First-principles data

With HSE06//r2SCAN+rVV10, we obtain for the reaction OH(surface) + HBr(g) → Br(surface) + H2O(g) on hydroxylated m-HfO2(-111) [2.3 terminal + 2.3 bridging OH nm⁻², 0.8 OH nm⁻² → Br] (1.31 nm² supercell) (remark: not checked against measurements) a mean reaction energy (from zero up to this coverage) of -0.51 eV.
Calculations on the reaction OH(surface) + 1/2 Cl2(g) → Cl(surface) + 1/2 O2(g) + 1/2 H2(g) on β-Si3N4(0001) with surface densities of 6.0 nm⁻² OH and 6.0 nm⁻² NH, following replacement of 4.0 nm⁻² OH with Cl (1.50 nm² supercell) with RPBE//r2SCAN+rVV10 (remark: not checked against measurements; the starting surface has a lower form) yield a mean reaction energy (from zero up to this coverage) of 1.70 eV.
Calculations on the reaction 1/2 S2(g) → S(surface) on bare Al(110) following sulfur adsorption, 4.4 × 10¹⁴ cm⁻² S added (0.90 nm² supercell) with rev-vdW-DF2//r2SCAN+rVV10 (remark: r2SCAN+rVV10 missed its lab check; a rebuilt layer, which a real surface needn't reach) yield a mean reaction energy (from zero up to this coverage) of -2.58 eV and a mean reaction energy (from 2.2 per nm² up to this coverage) of -2.73 eV.
Calculations on the reaction H(g) → H(surface) on originally adsorbate-free Si(111) in the (2×2) adatom/rest-atom reconstruction, with 11.7 H nm⁻² added by adsorption (1.53 nm² supercell) with rev-vdW-DF2//r2SCAN+rVV10 (remark: r2SCAN+rVV10 missed its lab check on metals; a rebuilt layer, which a real surface needn't reach) yield a mean reaction energy (from zero up to this coverage) of -3.07 eV.